The (11-20) surface of CrZrCN (R3m) (6.3 Å film) was studied in DFT (PBEsol) (remark: not the ground state), where its surface energy γ equals 2.59 J/m².

Within DFT (PBEsol), the (100) Ba$_2$MnB$_2$O$_6$ surface (C2/m, No. 12) (d$_{slab}$ = 12.5 Å) (remark: not the ground state) is found to have a surface energy γ of 0.69 J/m².

The (110) surface of La5Ag3 (P4/mmm) (13.3 Å film) was studied in r2SCAN meta-GGA, where its surface energy γ equals 0.76 J/m².

the (001) CsTiTe$_2$ surface (C2/c, No. 15) (d$_{slab}$ = 11.8 Å) was studied in r2SCAN meta-GGA, where its surface energy γ equals 0.50 J/m².

The (10-11) surface of Ta5Ni8 (R-3m) (8.1 Å film) was studied in vdW-DF3-opt2 (remark: doubtful: it includes the strain energy of another functional's geometry), where its surface energy γ equals 2.80 J/m².

Within WC, the (11-20) surface of MgGeSb2 (P3m1) (4.4 Å film) (remark: doubtful: it includes the strain energy of another functional's geometry) is found to have a surface energy γ of 0.31 J/m².

Within r2SCAN meta-GGA, the (110) surface of Ti2MnIn (P4/mmm) (4.3 Å film) is found to have a surface energy γ of 1.78 J/m².

the (100) CsCdInP$_2$ surface (C2/m, No. 12) (d$_{slab}$ = 20.5 Å) was studied in r2SCAN meta-GGA, where its surface energy γ equals 0.29 J/m².

Within DFT-LDA, the (110) Ti$_8$N$_3$O$_2$ surface (C2/m, No. 12) (d$_{slab}$ = 15.1 Å) (remark: doubtful: it includes the strain energy of another functional's geometry) is found to have a surface energy γ of 2.59 J/m².

the (110) Rh$_3$Co$_7$ surface (Amm2, No. 38) (d$_{slab}$ = 7.8 Å) was studied in SevenNet-l3i5 (machine-learned potential), where its surface energy γ equals 2.36 J/m².

Within HSE06 hybrid DFT, the (010) Nb$_2$Co$_3$Ag surface (Ama2, No. 40) (d$_{slab}$ = 12.4 Å) (remark: doubtful: it includes the strain energy of another functional's geometry) is found to have a surface energy γ of 2.14 J/m².

the (100) YCuO$_3$ surface (Pnma, No. 62) (d$_{slab}$ = 9.3 Å) was studied in HSE06 hybrid DFT, where its surface energy γ equals 1.02 J/m².

the (11$\bar{2}$0) In$_5$AsSb$_4$ surface (R$\bar{3}$m, No. 166) (d$_{slab}$ = 6.3 Å) was studied in HSE06 hybrid DFT (remark: doubtful: it includes the strain energy of another functional's geometry), where its surface energy γ equals 0.41 J/m².

Within vdW-DF3-opt2, the (100) Ca$_3$HfZr$_2$N$_6$ surface (C2/m, No. 12) (d$_{slab}$ = 21.1 Å) (remark: doubtful: it includes the strain energy of another functional's geometry) is found to have a surface energy γ of 1.20 J/m².

Within r2SCAN+rVV10, the (100) Ti$_4$Fe surface (I4/m, No. 87) (d$_{slab}$ = 10.6 Å) is found to have a surface energy γ of 2.69 J/m².

Within r2SCAN meta-GGA, the (110) surface of Sc4PtIn3 (P4/mmm) (11.4 Å film) is found to have a surface energy γ of 1.04 J/m².